DFT results

Li3Ti3VO8 (C2/m) by r2SCAN+U => electron mass (at 5° from a) 1.4 m_e, electron mass (along b) 3.2 m_e, electron mass (at 5° from the normal to the ab plane) 5.9 m_e
Ge2Sb2Se5 (P-3m1), 121Sb Mössbauer spectrum by r2SCAN+rVV10 => isomer shift against InSb (Sb) -7.14 mm/s, quadrupole coupling (Sb) 0.68 mm/s, field gradient Vzz (Sb) -1.56 ×10²¹ V/m², field gradient's asymmetry (Sb) 0.00
Ba2CuAu4Ge3 (P-4m2) by r2SCAN (remark: metallic, and in good metals electrons carry most of the heat) => bulk over shear modulus 2.71, longitudinal sound speed 3.35 km/s, transverse sound speed 1.67 km/s, mean sound speed 1.87 km/s, Debye temperature 198 K, minimum lattice thermal conductivity 0.47 W/(m K)
Sn3SbTe2 (I4mm), 121Sb Mössbauer spectrum by r2SCAN+rVV10 => isomer shift against InSb (Sb) -1.15 mm/s, quadrupole coupling (Sb) 4.73 mm/s, field gradient Vzz (Sb) -10.8 ×10²¹ V/m², field gradient's asymmetry (Sb) 0.00
CdZnSe2 (P3m1) by r2SCAN+rVV10 => field gradient Vzz (Cd) -0.88 ×10²¹ V/m², field gradient's asymmetry (Cd) 0.00, field gradient Vzz (Zn) -0.56 ×10²¹ V/m², field gradient's asymmetry (Zn) 0.00, quadrupole coupling size (Zn) 1.66 MHz, highest NQR line (Zn) 0.497 MHz
Y3In4 (R-3) by r2SCAN => width of hyperbolic range 0.00 eV, mean interband ε2 from 800 to 2500 nm 42
ScIr2Si (Cmcm) by r2SCAN => shear modulus 80.2 GPa, Young's modulus 214 GPa, Poisson ratio 0.34, density 12.4 g/cm³, hydrostatic bulk modulus 215 GPa, universal anisotropy index 1.1
Ca5Al (Cmmm) by r2SCAN => unscreened plasma energy of free electrons 2.76 eV, least unscreened plasma energy over polarisations 2.46 eV, lowest plasmon 9.64 eV, plasmonic quality −ε1/ε2 at 633 nm 0.86, sunlight absorbed by an opaque piece 35 %, daylight through a 10 nm film 47 %
La2Rh3Sn5 (Ibam) by r2SCAN => electrons per atom (filled shells, La 5d) 2.2, band centre from the Fermi level (filled shells, La 5d) -2.33 eV, electrons per atom (filled shells, La 4f) 0.2, band centre from the Fermi level (filled shells, La 4f) -1.64 eV, electrons per atom (filled shells, Rh 4d) 8.5, band centre from the Fermi level (filled shells, Rh 4d) -2.42 eV
Co7Ge3 (C2/m) by r2SCAN => states at the Fermi level 0.51 per eV per atom
Na3Y2ScTe6 (C2/m) by r2SCAN+rVV10 => electron mass (along b) 0.48 m_e, electron mass (at 4° from a) 0.51 m_e, electron mass (at 4° from the normal to the ab plane) 0.81 m_e
NbPd12Au3 (P4/mmm) by r2SCAN => nearest neighbours (Nb–Pd) 2.73 Å, nearest neighbours (Pd–Pd) 2.73 Å, nearest neighbours (Pd–Au) 2.80 Å
Ba3GaAs3 (Pnma) by r2SCAN+rVV10 => mean electron effective mass 0.74 electron masses
Tl4OSe (P21/m) by r2SCAN+rVV10 => theoretical least direct gap with spin-orbit coupling 0.33 eV
Rb2NiNp3O12 (C2/m) by r2SCAN+U => sizes of spin moments (with spin-orbit coupling, Ni) 1.67 μB, net spin moment (with spin-orbit coupling) 2.95 μB per formula unit
Hf2ZrC3 (Pnma) by r2SCAN => field gradient Vzz (Zr) -0.33 ×10²¹ V/m², field gradient's asymmetry (Zr) 0.13, quadrupole coupling size (Zr) 1.41 MHz, highest NQR line (Zr) 0.421 MHz